{"compound": "clean InSb(110)", "system": "reaction Zn(CH3)2(g) → ZnCH3* + CH3* (dissociative adsorption; ZnCH3 goes to the Sb atom and CH3 to the In atom) at two bonded surface atoms (bare In and bare Sb), 1.80 nm² cell", "method": "r2SCAN+rVV10", "Zn-Sb bond length of the newly formed bond in the product [Å]": 2.52, "C-In bond length of the newly formed bond in the product [Å]": 2.17}